Compound; Space group; Theory; Remark; Result; measured
Al2BiNdO6; R3, #146; HSE06; 4f levels left out; "calculated least direct gap 4.58 eV; calculated band gap with spin-orbit coupling 4.06 eV"; -
Mg3CaO4; Pm-3m, #221; HSE06; -; calculated least direct gap 5.35 eV; -
SnN2; Pa-3, #205; HSE06; -; "calculated least direct gap 2.59 eV; calculated band gap with spin-orbit coupling 2.33 eV"; -
Na4TaN3; Ibca; HSE06; -; calculated least direct gap 2.72 eV; -
PtCs2C2; P-3m1, #164; r²SCAN; -; calculated least direct gap 1.45 eV; -
Cu2CdSnSe2S2; C2; HSE06; -; "calculated least direct gap 0.88 eV; calculated band gap with spin-orbit coupling 0.85 eV"; -
Mo3I8; P2_1/c, #14; HSE06; -; calculated least direct gap 2.36 eV; -
GaInMgTe4; I-4, #82; HSE06+D3; -; "calculated least direct gap 2.15 eV; calculated band gap with spin-orbit coupling 1.71 eV; density 5.41 g/cm³; energy above competing phases 4 meV/atom"; -
KCuTe; P63/mmc; HSE06; -; calculated least direct gap 1.75 eV; -
BaLiB3S6; Cc, #9; HSE06; -; "calculated least direct gap 3.95 eV; calculated band gap with spin-orbit coupling 3.83 eV"; -
V2Sr2BaO8; R-3m, #166; HSE06; -; calculated least direct gap 5.47 eV; -
SnAg2BaS4; I222, #23; HSE06; -; "calculated least direct gap 1.94 eV; calculated band gap with spin-orbit coupling 1.40 eV"; band gap 1.88 eV (orthorhombic, single crystal)
Co10Ge3O16; R-3m, #166; HSE06; -; "calculated least direct gap 3.43 eV; calculated band gap with spin-orbit coupling 3.30 eV"; -
PdP2; C2/c, #15; HSE06; -; "calculated least direct gap 1.39 eV; calculated band gap with spin-orbit coupling 0.99 eV"; band gap 0.65 eV
chalcopyrite ZnSiAs2; -; HSE06+D3; -; "calculated least direct gap 1.70 eV; density 4.86 g/cm³; energy above competing phases -101 meV/atom"; smallest direct gap 2.12 eV (300 K, reflectance spectra), density 4.69 g/cm³ (chalcopyrite, pycnometric)
Ga2CdSiAs4; I-42m, #121; HSE06+D3; -; "calculated least direct gap 1.42 eV; calculated band gap with spin-orbit coupling 1.34 eV; density 5.34 g/cm³; energy above competing phases 12 meV/atom"; -